Calculations on NbWSnP (space group Imm2) with PET-OMat-S (machine-learned potential) yield a cell volume per atom of 18.2 Å3/atom. With BEEF-vdW, we obtain for La4Mg3Ga (space group R-3m) (at 2 GPa) a cell volume per atom of 28.7 Å3/atom.